ωB97X-D3(BJ) predicts that gaseous NbCl4⁻ (triplet, anion of: niobium tetrachloride) has a Nb–Cl interatomic distance (central atom to ligand) of 2.368 Å, a smallest Cl–Nb–Cl valence angle of 109 deg and a largest Cl–Nb–Cl bond angle of 110 deg.